Task: estimate the r²SCAN result for Pt5Ni (Cmmm).
Answer: formation enthalpy -0.1 eV atom⁻¹

Q: What does r²SCAN give for a random alloy of Nb3Sn0.75Rh0.25 (Pm-3n)?
A: The formation enthalpy is -0.2 eV atom⁻¹.

Q: What does r²SCAN give for a random alloy of Zr0.75Ti0.25O2 (P21/c)?
A: The formation enthalpy is -3.6 eV atom⁻¹.

Q: What does r2SCAN+rVV10 give for InSe2 (C2/m)?
A: The formation enthalpy is -0.5 eV atom⁻¹.

Q: What does r²SCAN give for Be8Na6O11 (P-1)?
A: The formation enthalpy is -2.4 eV atom⁻¹.

Task: estimate the r2SCAN+rVV10 result for a substitutionally disordered alloy of Hg0.633Pd0.367Se (F-43m) (remark: The cell didn't keep the structure that is given, since its atoms moved up to 1.7 Å from their sites and it was strained by 10%, so its values are those of a distorted form).
Answer: formation enthalpy -0.1 eV atom⁻¹

Q: What does r²SCAN give for a random alloy of Al0.25Y0.75B2 (P6/mmm)?
A: The formation enthalpy is -0.5 eV atom⁻¹.

Q: What does r²SCAN give for La5O2NS4 (C2/m)?
A: The formation enthalpy is -2.8 eV atom⁻¹.

Task: estimate the r²SCAN result for a substitutionally disordered alloy of YSi0.733Ga0.267 (Cmcm).
Answer: formation enthalpy -0.9 eV atom⁻¹

Task: estimate the r²SCAN result for a substitutionally disordered alloy of LaLu0.375Sc0.625O3 (Pnma).
Answer: formation enthalpy -3.8 eV atom⁻¹

Q: What does r²SCAN give for ordered ZnSe0.25S0.75 (R3m)?
A: The formation enthalpy is -0.9 eV atom⁻¹.

Q: What does r²SCAN give for BaRhF6 (R-3m)?
A: The formation enthalpy is -2.8 eV atom⁻¹.

Q: What does r2SCAN+U give for SrNi(CO3)2 (R-3)?
A: The formation enthalpy is -2.0 eV atom⁻¹.

Q: What does r²SCAN give for ThCr2Si2-type Co2PrP2?
A: The formation enthalpy is -1.0 eV atom⁻¹.

Q: What does r2SCAN+rVV10 give for Nb3TeBr4Cl3 (P3m1)?
A: The formation enthalpy is -1.3 eV atom⁻¹.

Q: What does r²SCAN give for Ta3AlC2 (P63/mmc)?
A: The formation enthalpy is -0.7 eV atom⁻¹.

Task: estimate the r²SCAN result for a substitutionally disordered alloy of Ni2.25Nb0.75P (I-4) (remark: The cell didn't keep the structure that is given, since its atoms moved up to 1.5 Å from their sites and it was strained by 15%, so its values are those of a distorted form).
Answer: formation enthalpy -0.5 eV atom⁻¹

Q: What does r²SCAN give for a substitutionally disordered alloy of Cu2Hg0.5Mn0.5GeS4 (Pmn21)?
A: The formation enthalpy is -0.5 eV atom⁻¹.

Q: What does r²SCAN give for GaPtY (Pnma)?
A: The formation enthalpy is -1.2 eV atom⁻¹.

Task: estimate the r²SCAN result for a substitutionally disordered alloy of AgAl(S0.104Se0.896)2 (I-42d).
Answer: formation enthalpy -0.8 eV atom⁻¹

Task: estimate the r²SCAN result for a substitutionally disordered alloy of Mn0.5Sc0.5IrSi (Pnma).
Answer: formation enthalpy -0.9 eV atom⁻¹

Task: estimate the r²SCAN result for a substitutionally disordered alloy of (Ta0.75Nb0.25)2GaC (P63/mmc).
Answer: formation enthalpy -0.6 eV atom⁻¹

Task: estimate the r2SCAN+rVV10 result for a random alloy of As1.5Ni0.5Se3 (P21/c) (remark: The cell didn't keep the structure that is given, since its atoms moved up to 0.9 Å from their sites, so its values are those of a distorted form).
Answer: formation enthalpy -0.1 eV atom⁻¹

Q: What does r²SCAN give for HfZr3O8 (P1)?
A: The formation enthalpy is -3.7 eV atom⁻¹.

Q: What does r²SCAN give for PdNiAs (P-62m)?
A: The formation enthalpy is -0.3 eV atom⁻¹.

Q: What does r2SCAN+rVV10 give for a substitutionally disordered alloy of Cd0.75Pd0.25Se (P63mc) (remark: The cell didn't keep the structure that is given, since its atoms moved up to 1.1 Å from their sites and it was strained by 6%, so its values are those of a distorted form)?
A: The formation enthalpy is -0.5 eV atom⁻¹.

Task: estimate the r2SCAN+rVV10 result for InTe (Pm-3m).
Answer: formation enthalpy -0.1 eV atom⁻¹
In the lab, InTe (I4/mcm) shows a formation enthalpy of -17.2 kcal/mol, or -0.373 eV/atom (298 K).

Q: What does r²SCAN give for a substitutionally disordered alloy of Zr2Se0.75S0.25 (Pnnm)?
A: The formation enthalpy is -1.1 eV atom⁻¹.

Q: What does r²SCAN give for a substitutionally disordered alloy of Ni2.25Fe0.75P (I-4)?
A: The formation enthalpy is -0.4 eV atom⁻¹.

Q: What does r²SCAN give for Sc3C4 (P4/mnc)?
A: The formation enthalpy is -0.6 eV atom⁻¹.

Task: estimate the r²SCAN result for Ag3AsS4 (Pmn21).
Answer: formation enthalpy -0.2 eV atom⁻¹

Task: estimate the r²SCAN result for TiZr2 (P-62m).
Answer: formation enthalpy 0.1 eV atom⁻¹